compound  case  functional  remark  length of the new Si-F bond in the product [Å]
β-Si₃N₄(0001) slab capped with 6.0 OH/nm² and 6.0 NH/nm²  etch step (*N)2(*NH)Si(OH) + HF(g) + HF(g) → (*N)2(*NH)SiF + HF(g) + H2O(g) (HF replacing OH, with a second HF as the proton's relay), 1.50 nm² supercell  r²SCAN+rVV10  the surface is metastable, as it has a lower form  1.60